[r²SCAN + SOC] Na2ZrSe3 (space group C2/m), hole-type charge carriers: Seebeck coefficient at 600 K (doping 1e+18 per cm³) = 596 μV/K, Seebeck coefficient at 600 K (doping 1e+19 per cm³) = 400 μV/K, Seebeck coefficient at 600 K (doping 1e+20 per cm³) = 219 μV/K, Seebeck coefficient at 600 K (doping 1e+21 per cm³) = 98 μV/K